DFT results

With r²SCAN+rVV10, we obtain for a gain peak (mostly the Ge-H stretch of GeH bonded to three Si) in the infrared difference spectrum (after less before, reacting groups only, field normal to the surface, 20 cm-1 line width) of the step NH3(g) → NH2* + H* (at neighbouring atoms of two dimers in one row (bare Ge and bare Ge)) on clean (2 × 1) Si(001) surface (cell area 2.4 nm²) (remark: the product may have lower forms) a harmonic wavenumber of 2104 cm^-1.

With r²SCAN, we obtain for interstitial O paired with F sitting off-centre in the Ru vacancy in ruthenium aluminide (Pm-3m, #221) (CsCl type structure, 108-site supercell, 2.60 Å apart, sharing no host neighbours, F beside 2 Al, O beside 2 Al) a nearest O–Al separation of 1.78 Å.